We ran RPBE//r2SCAN+rVV10 on the reaction Co* + 2 Cl* + HI(g) → CoClI(g) + HCl(g) at the added Co atom (originally bonded to 4 Cl) on CoCl₂ (101̄4) with one CoCl₂ unit added (1.49 nm² surface cell) (remark: r2SCAN+rVV10 missed its lab check on which materials etch; its electronic state is in doubt) and found that its overall reaction energy per atom removed is 0.13 eV.

We ran HSE06-D3(BJ)//r2SCAN+rVV10 on the reaction Zn* + 2 F* + Hacnac(g) → Zn vacancy + ZnF(acnac)(g) + HF(g) (acnac = 4-iminopent-2-en-2-olate) at a top Zn atom (originally bonded to 5 F) on ZnF₂ (110) (1.65 nm² surface cell) (remark: r2SCAN+rVV10 missed its lab check on which materials etch) and found that its overall reaction energy per atom removed is 2.98 eV.

We ran rev-vdW-DF2//r2SCAN+rVV10 on the etch reaction LaCl3(s) + 3 HBr(g) → LaBr3(g) + 3 HCl(g) of bulk LaCl3 (P63/m) (remark: only r2SCAN+rVV10 has a lab check's verdict) and found that its overall reaction energy per atom removed is 3.07 eV.

We ran r2SCAN+rVV10 on the etch reaction HfF4(s) + H2O(g) → HfF3(OH)(g) + HF(g) of bulk crystalline HfF₄ (C2/c) and found that its overall reaction energy per atom removed is 3.22 eV.

When the reaction Hf* + 4 F* + 4 Sn(acac)2(g) → Hf vacancy + Hf(acac)4(g) + 4 SnF(acac)(g) at a top Hf atom (originally bonded to 6 F) on HfF₄ (1̄11) (1.78 nm² surface cell) is calculated with r2SCAN+rVV10 (remark: this method missed its lab check on which materials etch), the overall reaction energy per atom removed is 2.00 eV.

When the reaction Zr* + 4 F* + 4 H2(g) → Zr vacancy + ZrH4(g) + 4 HF(g) at a top Zr atom (originally bonded to 6 F; already out on the surface, 6.4 Å from its lattice site) on fluorinated monoclinic ZrO2(-111), with 18.0 F per nm² (in a rebuilt form of the surface, 1.33 nm² cell) is calculated with HSE06-D3(BJ)//r2SCAN+rVV10 (remark: r2SCAN+rVV10 missed its lab check on which materials etch; the surface has many rebuilt forms, and lower ones may exist; the surface is metastable, as it has a lower form), the overall reaction energy per atom removed is 11.40 eV.

We ran HSE06-D3(BJ)//r2SCAN+rVV10 on the etch reaction MnCl2(s) + HNMe2(g) → MnCl(NMe2)(g) + HCl(g) of bulk crystalline MnCl₂ (R-3m) (remark: only r2SCAN+rVV10 has a lab check's verdict) and found that its overall reaction energy per atom removed is 3.78 eV.

When the reaction Pd* + 2 Cl* + 2 H(Me2amd)(g) → Pd vacancy + Pd(Me2amd)2(g) + 2 HCl(g) (Me2amd = N,N'-dimethylacetamidinate) at a top Pd atom (originally bonded to 4 Cl) on α-phase PdCl₂(110) (1.55 nm² surface cell) is calculated with r2SCAN+rVV10 (remark: this method missed its lab check on which materials etch), the overall reaction energy per atom removed is 4.45 eV.

We ran rev-vdW-DF2//r2SCAN+rVV10 on the reaction Sc* + 3 F* + 2 Hdmae(g) → Sc vacancy + ScF(dmae)2(g) + 2 HF(g) (dmae = 2-dimethylaminoethoxide) at a top Sc atom (originally bonded to 5 F) on ScF3(100) at its fivefold site (1.62 nm² cell) (remark: r2SCAN+rVV10 missed its lab check on which materials etch; includes a rearrangement of the surface; the vacancy's form may be peculiar to r2SCAN+rVV10) and found that its overall reaction energy per atom removed is 4.55 eV.

When the reaction Hf* + 4 Cl* + PF3(g) → Hf vacancy + HfCl4(PF3)(g) at a top Hf atom (originally bonded to 4 O and 3 Cl) on chlorinated (1̄11) facet of m-HfO₂ carrying 9.2 Cl per square nanometre (1.31 nm² surface cell) is calculated with r2SCAN+rVV10 (remark: not checked against measurements; includes the strain of a crowded layer; may include a rearrangement of the surface), the overall reaction energy per atom removed is 1.18 eV.

When the reaction Al* + 3 F* + 3 Hacnac(g) → Al vacancy + Al(acnac)3(g) + 3 HF(g) (acnac = 4-iminopent-2-en-2-olate) at a top Al atom (originally bonded to 3 F and 3 O) on (0001) surface of fluorinated α-Al₂O₃, 10.2 F atoms/nm² (rebuilt surface geometry, in-plane cell area 1.37 nm²) is calculated with ωB97M-V//r2SCAN+rVV10 (remark: r2SCAN+rVV10 missed its lab check on which materials etch; the surface has many rebuilt forms, and lower ones may exist), the overall reaction energy per atom removed is 4.16 eV.

When the etch reaction ZrF4(s) + 3 Htfac(g) → ZrF(tfac)3(g) + 3 HF(g) (tfac = trifluoroacetylacetonate) of bulk crystalline ZrF₄ (C2/c) is calculated with r2SCAN+rVV10, the overall reaction energy per atom removed is 2.26 eV.

We ran ωB97M-V//r2SCAN+rVV10 on the etch reaction SrF2(s) + 2 PEt3(g) → SrF2(PEt3)2(g) of bulk crystalline SrF₂ (Fm-3m) (remark: only r2SCAN+rVV10 has a lab check's verdict) and found that its overall reaction energy per atom removed is 3.07 eV.

When the reaction Al* + 3 F* + 2 HI(g) → Al vacancy + AlFI2(g) + 2 HF(g) at a top Al atom (originally bonded to 6 F) on α-AlF₃(011̄2), six-coordinated site (1.92 nm² surface cell) is calculated with rev-vdW-DF2//r2SCAN+rVV10 (remark: r2SCAN+rVV10 missed its lab check on which materials etch), the overall reaction energy per atom removed is 5.50 eV.

We ran r2SCAN+rVV10 on the etch reaction W(s) + 2 CO(g) → W(CO)2(g) of bulk W (Im-3m) (remark: not checked against measurements) and found that its overall reaction energy per atom removed is 4.47 eV.

We ran r2SCAN+rVV10 on the etch reaction SnF4(s) + 2 NH3(g) → SnF4(NH3)2(g) of bulk SnF4 (I4/mmm) and found that its overall reaction energy per atom removed is -0.44 eV.

When the reaction Hf* + 4 F* + 3 Sn(acac)2(g) → Hf vacancy + HfF(acac)3(g) + 3 SnF(acac)(g) at a top Hf atom (originally bonded to 6 F) on glassy HfOF₂ (1.39 nm² surface cell) is calculated with HSE06-D3(BJ)//r2SCAN+rVV10 (remark: r2SCAN+rVV10 missed its lab check on which materials etch; one site of one small amorphous model), the overall reaction energy per atom removed is 1.62 eV.

When the etch reaction CrF3(s) + 2 HCl(g) → CrFCl2(g) + 2 HF(g) of bulk crystalline CrF₃ (R-3c) is calculated with ωB97M-V//r2SCAN+rVV10 (remark: only r2SCAN+rVV10 has a lab check's verdict), the overall reaction energy per atom removed is 3.50 eV.

When the etch reaction CuCl(s) + pyridine(g) → CuCl(py)(g) (py = pyridine) of bulk crystalline CuCl (F-43m) is calculated with HSE06-D3(BJ)//r2SCAN+rVV10 (remark: only r2SCAN+rVV10 has a lab check's verdict), the overall reaction energy per atom removed is 0.61 eV.

We ran RPBE//r2SCAN+rVV10 on the etch reaction MgCl2(s) + SMe2(g) → MgCl2(SMe2)(g) of bulk MgCl2 (R-3m) (remark: only r2SCAN+rVV10 has a lab check's verdict) and found that its overall reaction energy per atom removed is 0.81 eV.

When the etch reaction LiF(s) + iPrOH(g) → Li(OiPr)(g) + HF(g) of bulk LiF (Fm-3m) is calculated with RPBE//r2SCAN+rVV10 (remark: only r2SCAN+rVV10 has a lab check's verdict), the overall reaction energy per atom removed is 3.05 eV.

When the reaction Ga* + 3 F* + 2 Si(CH3)3(OCH3)(g) → Ga vacancy + GaF(OCH3)2(g) + 2 SiF(CH3)3(g) at a top Ga atom (originally bonded to 6 F) on GaF₃ (011̄2) facet at its site of sixfold coordination (2.01 nm² surface cell) is calculated with RPBE//r2SCAN+rVV10 (remark: r2SCAN+rVV10 missed its lab check on which materials etch), the overall reaction energy per atom removed is 1.40 eV.

We ran ωB97M-V//r2SCAN+rVV10 on the reaction In* + 3 F* + 2 NH3(g) → In vacancy + InF(NH2)2(g) + 2 HF(g) at a top In atom (originally bonded to 3 O and 3 F) on fluorinated (111)-oriented slab of bixbyite In₂O₃ with 3.4 × 10¹⁴ fluorine atoms per cm² (1.78 nm² surface cell) (remark: r2SCAN+rVV10 missed its lab check on which materials etch) and found that its overall reaction energy per atom removed is 7.46 eV.

We ran r2SCAN+rVV10 on the etch reaction CaO(s) + 2 Htfac(g) → Ca(tfac)2(g) + H2O(g) (tfac = trifluoroacetylacetonate) of bulk CaO (Fm-3m) and found that its overall reaction energy per atom removed is 0.07 eV.